Q: What does DFT (r2SCAN) give for a two-dimensional structure of GeBi$_2$S$_2$Te$_2$ (uniaxial ΔL/L$_0$ = +3.2% along the in-plane direction orthogonal to a shortest lattice vector)?
A: The calculated band gap is 0.90 eV.

Q: What does hybrid DFT (HSE06) give for tin platinum sulfide (SnPtS$_4$) (space group C2/m)?
A: The calculated smallest direct gap is 2.226 eV.

Q: What does DFT-PBE give for SnGe$_2$O$_6$ (space group C2) (biaxially strained by +2.4% in the (001) plane)?
A: The hole mass (harmonic mean over directions) is 4.318 m_e, the energy relative to the unstrained cell is 2.158 meV/atom and the mean in-plane stress, positive in tension is 1.173 GPa.

Task: estimate the MS2 result for SnSi$_4$CGe$_4$ (space group R3m).
Answer: volume 20.4 Å³/atom

Task: estimate the DFT-PBE result for ordered HfGe$_{0.5}$Si$_{0.5}$O$_4$ (space group I$\bar{4}$) (biaxially strained by +2% in the (100) plane).
Answer: calculated band gap 4.18 eV

Task: estimate the MACE-MPA-0 (machine-learned potential) result for the Fe-Pt-Ni compound Fe$_2$Pt$_3$Ni$_3$ (space group Cmmm) (under 20 GPa pressure).
Answer: volume 12.2 Å³/atom

Task: estimate the MACE-MPA-0 (machine-learned potential) result for SrAg4PbO4 (space group C2) (+1.5% biaxial strain in the (010) plane).
Answer: energy relative to the unstrained cell 2.014 meV/atom and mean in-plane stress, positive in tension 1.140 GPa

Q: What does MACE-MPA-0 (machine-learned potential) give for Co6ZrSiGe5 (space group P6mm) (+3% biaxial strain in the (0001) plane)?
A: The energy relative to the unstrained cell is 24.47 meV/atom and the mean in-plane stress, positive in tension is 9.313 GPa.

Task: estimate the DFT-PBE result for NbW2Ta (space group P2/m) (-2.4% biaxial strain in the (001) plane).
Answer: density of states within about 0.2 eV of the Fermi level 0.669 states/eV per atom, mean Fermi velocity 5.936 10⁵ m/s and mean in-plane stress, positive in tension -7.500 GPa

Task: estimate the PET-OMAD-S (machine-learned potential) result for scandium yttrium aluminum nitride (Sc$_2$Y$_2$AlN$_5$) (space group R3m) (biaxially strained by +0.75% in the (0001) plane).
Answer: energy relative to the unstrained cell 1.726 meV/atom and mean in-plane stress, positive in tension 3.099 GPa

Task: estimate the DFT (LDA) result for ordered Y$_3$In$_{0.5}$Ga$_{0.5}$N$_4$ (space group C2/m).
Answer: lattice constant a 21.50 Å, lattice constant b 3.372 Å, lattice constant c 5.836 Å, density 6.542 g/cm³, mean distance to the nearest neighbour 2.335 Å and β of the conventional cell 95.13 °

Q: What does DFT (r2SCAN) give for ordered Ba$_{0.5}$Sr$_{0.5}$HfO$_3$ (space group P4/mmm) (P4/mmm-ordered, unlike-pair fraction 33%)?
A: The lattice constant a is 4.134 Å, the lattice constant c is 8.268 Å, the density is 7.965 g/cm³ and the mean distance to the nearest neighbour is 2.229 Å.